cation-deficient wurtzite Ga0.75Sc0.25N with 2.08% of cation sites vacant to compensate O on 6.25% of anion sites, unstressed, one Ga35Sc12N45O3 SQS, +P to −P along the lowest unconstrained path located, 48 f.u. switched by HSE06 on r²SCAN+rVV10 geometries -> calculated VBM–CBM gap (at the transition state) 3.0 eV
CH3I on the (321) surface of molybdenum by optB88-vdW//rev-vdW-DF2 (remark: the same calculation in rev-vdW-DF2 missed its lab check) -> ΔE_ads (negative for stable adsorption) -1.31 eV, formation energy taking CH4(g), HI(g) and H2(g) as reference states -0.68 eV
shandite-type Ni3Sn2S2 [R-3m], r2SCAN structure by HSE06 + Boltzmann transport with a constant mean free path (remark: the same calculation in r2SCAN missed its lab check) -> apparent charge-carrier density from the modulus of the mean Hall constant at 295 K 3.19 ×10²² cm⁻³, Hall mobility per nm of mean free path at 295 K 1.19 cm²/(V s)
regular Si-N bond near the interface of Si3N4 on Si(001), 0.5 Å into the Si from interface 1, total charge 0, reaction: Si-N + H2O → Si-OH + H-N by HISS + transition-state theory with a kT/h prefactor (remark: one path at one site in one model; not checked against measurements) -> common logarithm of the zero-point-corrected back-reaction rate in s⁻¹ at 125 °C 2.0, common logarithm of the zero-point-corrected back-reaction rate in s⁻¹ at 400 °C 6.7
the reaction CH2CHCHO* → CH2CHCO* + H* on Ru(0001) by rev-vdW-DF2 -> length of the breaking C-H bond in the transition state 1.51 Å, TS imaginary mode frequency with a frozen slab (absolute value) 698 cm-1, net QTAIM charge on the adsorbate in the transition state -0.76 e, ZPVE correction to the forward barrier height -0.14 eV
the gas-phase protolysis HfI4 + CH3OH → Hf(CH3O)I3 + HI by PBE0-D3(BJ)//ωB97X-D3(BJ) (remark: the same calculation in ωB97M-V missed its lab check on transition metals' reaction enthalpies) -> enthalpy change from reactants to products at 298 K -17.3 kJ/mol
aluminum and niobium co-doped ZrO2, antipolar orthorhombic phase (Pbca), at 12.5% and 12.5% of cation sites, respectively, fully relaxed, single Zr24Al4Nb4O64 SQS by r²SCAN+rVV10 -> effective CN of Al 5.1, mean bond length around Al 1.941 Å, effective CN of Zr 6.8, mean bond length around Zr 2.140 Å, effective CN of Nb 6.5, mean bond length around Nb 2.043 Å
one O2 molecule on free-standing monolayer 1H-WSe2 with two Se vacancies, one in each face and as close as they can be, dissociated and chemisorbed by r²SCAN+rVV10 (remark: one such state, which may not be the lowest) -> distance between the center of mass and the sheet midplane 0.00 Å, lateral COM distance from the defect centre 0.00 Å, Bader charge of the molecule's atoms together -2.18 e, d_min(O_mol–W_sheet) 2.07 Å, O-O distance between the molecule's formerly bonded atoms 2.343 Å, maximum displacement magnitude u_max among sheet atoms 0.09 Å
wurtzite GaN with 16.7% Zn and 16.7% Zr on the cation sublattice, (0001) film, 0% biaxial strain, one Ga32Zn8Zr8N48 SQS by HSE06 on r²SCAN+rVV10 geometries (remark: this method missed its lab check) -> calculated VBM–CBM gap (counting any defect levels) 2.6 eV
7.6×10²⁰ cm⁻³ Sn-doped SiC (polytype 3C, F-43m, C-site dopant fraction 1.56%), periodically repeated neutral dopants, lattice constants fixed at the undoped r2SCAN values, no SOC by DFT-r2SCAN (remark: not checked against measurements) -> energy of the lowest split conduction-band-edge level in the doped crystal relative to the undoped edge -0.165 eV, spectral weight of the lowest level formed by splitting of the conduction band edge Ec 32 %, energy of the second-lowest split conduction-band-edge level in the doped crystal relative to the undoped edge 0.051 eV, unfolding weight of the second CBM sublevel in order of increasing energy 65 %
gaseous Pt(PF3)2 by PBE0-D3(BJ) -> molecular dipole 0.07 D, HOMO eigenvalue -7.17 eV, calculated HOMO-LUMO energy gap 5.01 eV, vibrational zero-point energy 55.3 kJ/mol, S° at T = 298 K 452 J/(mol K), strongest infrared absorption peak, harmonic wavenumber 879 cm-1
monoclinic gallium oxide, oxygen divacancy (Va_O–Va_O), 3-fold Ga-coordinated O site (mean distance 1.87 Å) and 3-fold Ga-coordinated O site (mean distance 1.87 Å), total magnetic moment 1 μB for q = +1 and 0 μB for q = 0, metastable configuration for q = +1 by HISS (remark: one charge is never the lowest (negative U); the host also self-traps holes; such values missed their lab check) -> Eem^vert (h⁺ capture, initial q = 0) 1.21 eV, E_abs for hole photoemission to the valence band from q = +1 (vertical) 4.19 eV